Simulation summary

crystal	case	method	average Bader charge of Y [e]	average Bader charge of Hf [e]	average Bader charge of Zr [e]	average Bader charge of O [e]
vacancy-compensated Y-doped Hf0.5Zr0.5O2 (monoclinic, P21/c) with 6.25% Y on cation sites and 1.56% vacancies on O sites	epitaxially strained to the (001) plane of the polar phase at +2% biaxial strain, in its own lowest-energy orientation, single Hf15Zr15Y2O63 SQS	r2SCAN+rVV10	2.24	2.72	2.68	-1.36